Computed values

triclinic BaAg2Hg2S4 (P-1) by r2SCAN+rVV10 => E_form -0.67 eV/atom
rhombohedral calcium uranate (R-3m) by r2SCAN meta-GGA => E_form -3.48 eV/atom [expt.: formation enthalpy = -1998.3 kJ/mol (298 K)]
hexagonal La2NiGaI (P-6m2) by r2SCAN meta-GGA => E_form -1.01 eV/atom
tetragonal SrRh2Bi2 (I4/mmm) by r2SCAN+rVV10 => E_form -0.42 eV/atom
trigonal KAl(BO3)F (P321) by r2SCAN meta-GGA => E_form -2.97 eV/atom
tetragonal SmTlPb2 (P4/mmm) by r2SCAN meta-GGA => E_form -0.44 eV/atom
monoclinic MnMoO(PO4) (C2/c) by r2SCAN+U => E_form -2.28 eV/atom
monoclinic KTlCl4 (P21/c) by r2SCAN meta-GGA => E_form -1.34 eV/atom